DFT results

Crystal	Symmetry	Method	Bulk modulus B [GPa]
AlMn3V2	P4/mmm	PBEsol	213